crystal, space group, case, theory, remark, result
amorphous oxide of Ga and Zn in the atomic ratio 1:5, -, "Ga atom (neighbours O at 1.83, 1.83 and 1.87 Å; H at 1.61 Å; nearest metal Zn at 2.89 Å; 1.61 Å from the defect) at interstitial H (charge -1; as H on metal; nearest metals Ga at 1.6 Å, Zn at 2.0 Å, Zn at 2.8 Å, Zn at 2.9 Å and Zn at 3.1 Å)", HSE06 ΔSCF on r2SCAN geometries, "not checked against measurements; a learned potential made the glass; usually not the lowest form at this charge; includes a lasting rearrangement of the glass; without the cell's charged background, about 0.2 eV higher per unit of positive charge", Ga 2p core-level binding energy shift relative to the Ga average in the defect-free film -0.33 eV
amorphous oxide of Ga and Zn in the atomic ratio 1:1, -, "Ga atom (with a share of the trapped electrons; neighbours O at 1.88, 1.91 and 2.00 Å; nearest metal Zn at 2.38 Å; 1.34 Å from the defect) at an O vacancy holding one H (charge -1; as H on metal; the missing O was bonded to 2 Ga and 2 Zn; nearest metals Ga at 1.3 Å, Zn at 1.8 Å, Zn at 2.1 Å, Zn at 3.2 Å and Zn at 3.4 Å)", LAK ΔSCF on r2SCAN geometries, "not checked against measurements; a learned potential made the glass; metals trap two of the electrons, and in HSE06 such forms are almost never as stable as charge +1; without the cell's charged background, about 0.2 eV higher per unit of positive charge", Ga 2p core-level binding energy shift relative to the Ga average in the defect-free film -1.00 eV
zinc-blende GaP, F-43m, "interstitial H, charge -1, atom: Ga with 1 H at 1.73 Å and 4 P at 2.35 to 2.68 Å, 1.7 Å from the defect", PBEsol ΔSCF on r2SCAN geometries, "such values missed their lab check, which had only other elements", Ga 2p XPS chemical shift relative to the defect-free host -0.74 eV
SiO2 on the polar faces of Al0.25Ga0.75N, -, Ga atom (bonded to 4 N at 1.92 to 1.95 Å; 1.4 Å into the Al0.25Ga0.75N from the interface at the N face (000-1) of Al0.25Ga0.75N) in a stack, PBEsol ΔSCF on HSE06 geometries, atoms' shifts narrowly missed their lab check; one small model of the interface, "Ga 2p core-electron binding energy shift (ΔCEBE), with the Al0.25Ga0.75N interior average set to zero 0.31 eV; Ga 2p BE shift due to initial-state effects, relative to the average BE inside the Al0.25Ga0.75N 0.15 eV; final-state term of ΔEB(Ga 2p) relative to the mean line in the Al0.25Ga0.75N interior 0.16 eV"
amorphous In-Ga-Zn-O (In:Ga:Zn = 4:2:3), -, "Ga atom (neighbours O at 1.81, 1.84, 1.85 and 1.93 Å; nearest metal Ga at 3.15 Å; 3.72 Å from the defect) at interstitial H (charge +1; as a hydroxyl; nearest metals Ga at 2.3 Å, Zn at 2.4 Å, Ga at 2.8 Å, In at 3.1 Å and Zn at 3.2 Å)", r2SCAN ΔSCF, "not checked against measurements; a learned potential made the glass; without the cell's charged background, about 0.2 eV higher per unit of positive charge", Ga 2p core-level binding energy shift relative to the Ga average in the defect-free film 0.36 eV
fully strained Al0.25Ga0.75N epilayer on GaN(0001), -, Ga atom (bonded to 3 N at 1.93 to 1.94 Å; 2.0 Å from the defect's centre; 1.6 Å into the GaN from the interface at the N face (000-1) of GaN) at an N vacancy (charge +1; 0.9 Å into the GaN from the interface at the N face (000-1) of GaN) in a stack, PBEsol ΔSCF on HSE06 geometries, atoms' shifts narrowly missed their lab check; one small model of the interface; the alloy is an ordered stand-in, "Ga 2p CLS vs. the same atom with the defect absent 0.45 eV; Ga 2p chemical shift due to initial-state effects, relative to the same atom in the defect-free system 0.86 eV; ΔEB^final(Ga 2p), screening term only, vs. the same atom without the defect -0.41 eV"
amorphous In-Ga-Zn oxide (In:Ga:Zn = 1:1:4), -, "Ga atom (neighbours O at 1.85, 1.87 and 1.89 Å; H at 1.56 Å; nearest metal In at 2.83 Å; 1.56 Å from the defect) at an O vacancy holding one H (charge -1; as H on metal; the missing O was bonded to 1 Ga and 3 Zn; nearest metals Ga at 1.7 Å, Zn at 2.0 Å, Zn at 2.5 Å, Zn at 2.6 Å and Zn at 3.3 Å)", r2SCAN ΔSCF, "not checked against measurements; a learned potential made the glass; it may ionize in a larger cell; metals trap two of the electrons, and in HSE06 such forms are almost never as stable as charge +1; includes a lasting rearrangement of the glass; without the cell's charged background, about 0.2 eV higher per unit of positive charge", Ga 2p core-level binding energy shift relative to the Ga average in the defect-free film 0.25 eV
InGaZnO4 (amorphous), -, "Ga atom (with a share of the trapped electrons; neighbours O at 1.89, 1.90 and 1.95 Å; nearest metal Zn at 2.42 Å; 1.75 Å from the defect) at an O vacancy (charge 0; the missing O was bonded to 1 In, 1 Ga and 1 Zn; nearest metals Zn at 1.7 Å, Ga at 1.7 Å, In at 2.5 Å, Ga at 2.6 Å and In at 2.9 Å)", HSE06 ΔSCF on r2SCAN geometries, not checked against measurements; a learned potential made the glass; includes a lasting rearrangement of the glass, Ga 2p core-level binding energy shift relative to the Ga average in the defect-free film -1.00 eV
amorphous In-Ga-Zn-O (In:Ga:Zn = 5:1:6), -, "Ga atom (neighbours O at 1.82, 1.82 and 1.82 Å; H at 1.66 Å; nearest metal Zn at 3.10 Å; 1.66 Å from the defect) at an O vacancy holding two H (charge 0; as two H on metals; the missing O was bonded to 2 In and 1 Ga; nearest metals Ga at 1.8 Å, In at 2.1 Å, Zn at 3.0 Å, In at 3.2 Å and Zn at 3.4 Å)", r2SCAN ΔSCF, not checked against measurements; a learned potential made the glass; includes a lasting rearrangement of the glass, Ga 2p core-level binding energy shift relative to the Ga average in the defect-free film 0.25 eV
amorphous Ga2O3, -, "Ga atom (with a share of the trapped electrons; neighbours O at 1.85, 1.90 and 1.90 Å; nearest metal Ga at 2.58 Å; 1.67 Å from the defect) at an O vacancy (charge 0; the missing O was bonded to 3 Ga; nearest metals Ga at 1.5 Å, Ga at 1.7 Å, Ga at 2.2 Å, Ga at 3.3 Å and Ga at 3.5 Å)", HSE06 ΔSCF on r2SCAN geometries, not checked against measurements; a learned potential made the glass, Ga 2p core-level binding energy shift relative to the Ga average in the defect-free film -0.21 eV
amorphous In-Ga-Zn-O (In:Ga:Zn = 3:1:1), -, "Ga atom (with a share of the trapped electrons; neighbours O at 1.87, 1.91 and 1.95 Å; nearest metal In at 2.63 Å; 1.64 Å from the defect) at an O vacancy holding one H (charge -1; as H on metal; the missing O was bonded to 2 In and 2 Zn; nearest metals Ga at 1.6 Å, In at 1.6 Å, Zn at 2.1 Å, Ga at 3.2 Å and Zn at 3.4 Å)", r2SCAN ΔSCF, "not checked against measurements; a learned potential made the glass; it may ionize in a larger cell; metals trap two of the electrons, and in HSE06 such forms are almost never as stable as charge +1; without the cell's charged background, about 0.2 eV higher per unit of positive charge", Ga 2p core-level binding energy shift relative to the Ga average in the defect-free film -0.38 eV
wurtzite gallium nitride, -, "arsenic atom occupying a gallium lattice site, charge +2, atom: Ga with 4 N at 1.92 to 2.04 Å, 3.2 Å from the defect", PBEsol ΔSCF on r2SCAN geometries, "such values missed their lab check, which had only other elements", Ga 2p XPS chemical shift relative to the defect-free host 0.94 eV
CuAu-type InGaAs2, -, "silicon atom occupying an indium lattice site, In and Ga in alternate (001) planes (the real alloy is mostly random), charge +1, atom: Ga with 4 As at 2.46 to 2.55 Å, 4.1 Å from the defect", PBEsol ΔSCF on r2SCAN geometries, "such values missed their lab check, which had only other elements; one k-point can split like atoms by about 0.3 eV", Ga 2p XPS chemical shift relative to the defect-free host 0.24 eV
amorphous oxide of In and Ga in the atomic ratio 1:1, -, "Ga atom (neighbours O at 1.86, 1.88, 1.90, 1.98 and 1.98 Å; nearest metal Ga at 2.88 Å; 3.92 Å from the defect) at an O vacancy (charge +2; the missing O was bonded to 2 In and 1 Ga; nearest metals In at 2.1 Å, In at 2.7 Å, Ga at 3.0 Å, Ga at 3.1 Å and Ga at 3.2 Å)", HSE06 ΔSCF on r2SCAN geometries, "not checked against measurements; a learned potential made the glass; includes a lasting rearrangement of the glass; without the cell's charged background, about 0.2 eV higher per unit of positive charge", Ga 2p core-level binding energy shift relative to the Ga average in the defect-free film -0.40 eV
amorphous In-Ga-Zn-O (In:Ga:Zn = 1:3:6), -, "Ga atom (neighbours O at 1.78, 1.80 and 1.85 Å; H at 1.78 Å; nearest metal Zn at 3.04 Å; 1.78 Å from the defect) at an O vacancy holding one H (charge -1; as H on metal; the missing O was bonded to 1 Ga and 3 Zn; nearest metals Ga at 1.8 Å, Zn at 1.9 Å, Zn at 2.2 Å, Zn at 2.6 Å and Zn at 3.3 Å)", r2SCAN ΔSCF, "not checked against measurements; a learned potential made the glass; metals trap two of the electrons, and in HSE06 such forms are almost never as stable as charge +1; without the cell's charged background, about 0.2 eV higher per unit of positive charge", Ga 2p core-level binding energy shift relative to the Ga average in the defect-free film 0.49 eV
Si3N4/GaN (polar faces), -, Ga atom (bonded to 1 H at 1.60 Å and 3 N at 1.95 to 1.96 Å; 2.3 Å from the defect's centre; 0.7 Å into the GaN from the interface at the Ga face (0001) of GaN) at an N vacancy (charge -1; 1.5 Å into the amorphous Si3N4 from the interface at the Ga face (0001) of GaN) in a stack, PBEsol ΔSCF on HSE06 geometries, atoms' shifts narrowly missed their lab check; one small model of the interface; a bond of the stack has broken, "Ga 2p CLS vs. the mean BE in the defect-free GaN interior -0.46 eV; Ga 2p core-level shift in the initial-state approximation, relative to the average for atoms inside the GaN in the absence of the defect -0.30 eV; contribution of final-state effects to the gallium 2p XPS peak shift from the mean position inside the GaN without the defect -0.16 eV"
amorphous Ga-Zn oxide (Ga:Zn = 1:2), -, metal with a share of the trapped electrons at an O vacancy (charge 0), LAK ΔSCF on r2SCAN geometries, not checked against measurements; a learned potential made the glass; some sites include a lasting rearrangement of the glass, "Ga 2p BE shift vs. the defect-free film's Ga mean (average of 9 Ga sites) -0.21 eV; Ga 2p binding energy minus its mean value in the defect-free film (minimum over 9 Ga sites) -0.49 eV; Ga 2p BE shift vs. the defect-free film's Ga mean (highest of 9 sites occupied by Ga) 0.09 eV; Ga 2p binding energy shift scatter (1σ, 9 sites where the selected atom is Ga) 0.19 eV"
monoclinic HfZrO4 (HZO), "Pc, no. 7", "complex of a gallium atom occupying a hafnium lattice site and an interstitial hydrogen atom, polar orthorhombic phase, Hf and Zr in alternate (001) planes, charge -2, atom: Ga with 6 O at 1.97 to 2.29 Å, part of the defect", r2SCAN ΔSCF, "such values missed their lab check, which had only other elements", Ga 2p BE shift referenced to the gallium-on-hafnium defect with charge -1 -0.08 eV; initial-state Ga 2p binding-energy shift with respect to the Ga_Hf defect with charge -1 -0.06 eV; final-state relaxation contribution to the Ga 2p BE shift (reference: Ga on the Hf sublattice at charge -1) -0.02 eV
amorphous In-Ga-Zn-O (In:Ga:Zn = 4:1:1), -, "Ga atom (neighbours O at 1.87, 1.88, 1.90 and 1.98 Å; nearest metal Zn at 3.05 Å), pristine, quenched model 1", HSE06 ΔSCF on r2SCAN geometries, not checked against measurements; a learned potential made the glass, Ga 2p core-level binding energy shift relative to the Ga average in the defect-free film 0.35 eV
HfO2 film on the GaAs(110) substrate, -, Ga atom (bonded to 4 As at 2.47 to 2.49 Å; 2.8 Å into the GaAs from the interface) in a stack, r2SCAN ΔSCF on HSE06 geometries, atoms' shifts narrowly missed their lab check; one small model of the interface, "Ga 2p core-electron binding energy shift (ΔCEBE), with the GaAs interior average set to zero -0.03 eV"
amorphous In-Ga-Zn-O (In:Ga:Zn = 1:1:2), -, nearest metal to an H on metal at interstitial H (charge -1), r2SCAN ΔSCF, "not checked against measurements; a learned potential made the glass; without the cell's charged background, about 0.2 eV higher per unit of positive charge; some sites include a lasting rearrangement of the glass; most sites probably have a lower form", Ga 2p BE shift vs. the defect-free film's Ga mean (average of 5 Ga sites) -0.10 eV; Ga 2p binding energy minus its mean value in the defect-free film (minimum over 5 Ga sites) -0.34 eV; Ga 2p BE shift vs. the defect-free film's Ga mean (highest of 5 sites occupied by Ga) 0.22 eV; Zn 2p BE shift vs. the defect-free film's Zn mean (average of 14 Zn sites) 0.06 eV; Zn 2p binding energy minus its mean value in the defect-free film (minimum over 14 Zn sites) -0.24 eV; Zn 2p BE shift vs. the defect-free film's Zn mean (highest of 14 sites occupied by Zn) 0.71 eV
amorphous oxide of In and Ga in the atomic ratio 1:2, -, "Ga atom (neighbours O at 1.81, 1.85, 1.89 and 1.92 Å; nearest metal Ga at 3.08 Å; 2.67 Å from the defect) at interstitial H (charge +1; as a hydroxyl; nearest metals Ga at 2.5 Å, Ga at 2.6 Å, In at 2.7 Å, Ga at 2.7 Å and In at 2.9 Å)", HSE06 ΔSCF on r2SCAN geometries, "not checked against measurements; a learned potential made the glass; includes a lasting rearrangement of the glass; without the cell's charged background, about 0.2 eV higher per unit of positive charge", Ga 2p core-level binding energy shift relative to the Ga average in the defect-free film 0.38 eV
amorphous In-Ga-Zn oxide (In:Ga:Zn = 10:1:1), -, "Ga atom (with a share of the trapped electrons; neighbours O at 1.82, 1.89 and 1.89 Å; nearest metal In at 3.05 Å; 1.81 Å from the defect) at an O vacancy (charge 0; the missing O was bonded to 2 In and 1 Ga; nearest metals Ga at 1.8 Å, In at 2.1 Å, In at 2.6 Å, In at 3.1 Å and In at 3.2 Å)", HSE06 ΔSCF on r2SCAN geometries, not checked against measurements; a learned potential made the glass; it may ionize in a larger cell, Ga 2p core-level binding energy shift relative to the Ga average in the defect-free film -0.85 eV
bilayer of a-Al2O3 on top of a-InGaZnO4, -, Ga atom (bonded to 3 O at 1.83 to 1.98 Å and 1 N at 1.89 Å; bonded to the added N; 3.9 Å into the amorphous InGaZnO4 from the interface) at an O vacancy with added N (charge -1; 2.5 Å into the amorphous InGaZnO4 from the interface) in a stack, HSE06 ΔSCF, atoms' shifts narrowly missed their lab check; one small model of the interface; includes a wider rearrangement of the stack, Ga 2p CLS vs. the same atom with the defect absent -0.67 eV
amorphous oxide of Ga and Zn in the atomic ratio 2:1, -, "Ga atom (with a share of the trapped electrons; neighbours O at 1.88, 1.89 and 1.92 Å; nearest metal Ga at 2.59 Å; 1.58 Å from the defect) at an O vacancy (charge 0; the missing O was bonded to 2 Ga and 2 Zn; nearest metals Ga at 1.4 Å, Ga at 1.6 Å, Zn at 2.1 Å, Zn at 2.6 Å and Ga at 3.4 Å)", r2SCAN ΔSCF, not checked against measurements; a learned potential made the glass, Ga 2p core-level binding energy shift relative to the Ga average in the defect-free film -0.45 eV
amorphous In-Ga-Zn-O (In:Ga:Zn = 1:4:1), -, "Ga atom (neighbours O at 1.88, 1.95, 1.96 and 2.21 Å; H at 1.53 Å; nearest metal Ga at 3.05 Å; 1.53 Å from the defect) at an O vacancy holding two H (charge 0; as two H on metals; the missing O was bonded to 1 In and 2 Ga; nearest metals Ga at 2.1 Å, Ga at 2.4 Å, In at 2.5 Å, Ga at 2.9 Å and Ga at 3.3 Å)", LAK ΔSCF on r2SCAN geometries, not checked against measurements; a learned potential made the glass, Ga 2p core-level binding energy shift relative to the Ga average in the defect-free film -0.52 eV
amorphous In-Ga-Zn-O (In:Ga:Zn = 3:2:1), -, "Ga atom (neighbours O at 1.77, 1.85, 1.87 and 1.89 Å; nearest metal Zn at 2.78 Å; 3.78 Å from the defect) at interstitial H (charge +1; as a hydroxyl; nearest metals In at 2.4 Å, In at 2.6 Å, Ga at 2.6 Å, Ga at 2.6 Å and Zn at 2.7 Å)", r2SCAN ΔSCF, "not checked against measurements; a learned potential made the glass; without the cell's charged background, about 0.2 eV higher per unit of positive charge", Ga 2p core-level binding energy shift relative to the Ga average in the defect-free film 0.34 eV
β-phase Ga2O3(001) with an amorphous SiO2 overlayer, -, Ga atom (bonded to 5 O at 1.87 to 2.04 Å; 1.2 Å into the β-Ga2O3 from the interface) in a stack, r2SCAN ΔSCF on HSE06 geometries, atoms' shifts narrowly missed their lab check; one small model of the interface, Ga 2p binding energy shift with respect to the average peak position within the β-Ga2O3 0.49 eV
zinc-blende GaAs, F-43m, "As on Ga's site next to interstitial H, charge +1, atom: Ga with 4 As at 2.44 to 2.50 Å, 4.0 Å from the defect", r2SCAN ΔSCF, "such values missed their lab check, which had only other elements; one k-point can split like atoms by about 0.3 eV", Ga 2p XPS chemical shift relative to the defect-free host 0.29 eV; initial-state contribution to the Ga 2p core-level shift relative to the perfect crystal 0.30 eV; final-state term of the Ga 2p CLS (referenced to the defect-free bulk) -0.01 eV
SiO2/GaN (polar faces), -, Ga atom (bonded to 1 H at 1.74 Å and 4 N at 1.97 to 2.08 Å; bonded to the added H; 1.2 Å into the GaN from the interface at the N face (000-1) of GaN) at interstitial H (charge -1; 2.0 Å into the GaN from the interface at the N face (000-1) of GaN) in a stack, r2SCAN ΔSCF on HSE06 geometries, atoms' shifts narrowly missed their lab check; one small model of the interface, Ga 2p CLS vs. the mean BE in the defect-free GaN interior -0.44 eV
rutile SnO2, P42/mnm, "Ga on Sn's site next to Nb on Sn's site, charge 0, atom: Ga with 6 O at 1.96 to 2.18 Å, part of the defect", PBEsol ΔSCF on r2SCAN geometries, "such values missed their lab check, which had only other elements", Ga 2p BE shift referenced to the gallium-on-tin defect with charge -1 0.73 eV
bilayer of a-HfO2 on top of a-InGa3Zn2O8, -, Ga atom (bonded to 3 O at 1.75 to 1.83 Å and 1 F at 1.92 Å; bonded to the added F; 1.1 Å into the amorphous InGa3Zn2O8 from the interface) at an O vacancy with added F (charge +1; 0.8 Å into the amorphous InGa3Zn2O8 from the interface) in a stack, r2SCAN ΔSCF on HSE06 geometries, atoms' shifts narrowly missed their lab check; one small model of the interface; includes a wider rearrangement of the stack, "Ga 2p core-electron binding energy shift (ΔCEBE), zeroed at the interior average of the amorphous InGa3Zn2O8 film without the defect 0.11 eV"